Simulation summary

bare cubic TaN(100), recoil ejection of N from the surface, kick 25° from the outward normal at a random open azimuth to the N atom, which has 5 N-Ta bonds to the surface and is outermost, 0.77 nm² cell at 0 K, one trajectory after a recoil of 10.02 eV; r2SCAN molecular dynamics; rise of the N (at 5.43 fs) 0.57 Å; rise of the N (at 10.38 fs) 1.05 Å; rise of the N (at 15.91 fs) 1.52 Å; rise of the N (at 23.6 fs) 2.01 Å; rise of the N (at 35.5 fs) 2.54 Å; rise of the N (at 50.67 fs) 3.00 Å
clean Mo(110) surface after addition of 14.3 N/nm², recoil ejection of N from the surface, kick along the outward normal to the N atom, which has 2 N-Mo bonds to the surface and is outermost, 0.84 nm² cell at 0 K, one trajectory after a recoil of 8.372 eV; r2SCAN molecular dynamics; rise of the N (at 5.23 fs) 0.53 Å; rise of the N (at 11.66 fs) 1.06 Å; rise of the N (at 19.66 fs) 1.58 Å; rise of the N (at 29.15 fs) 2.07 Å; rise of the N (at 39.94 fs) 2.54 Å; rise of the N (at 53.88 fs) 3.05 Å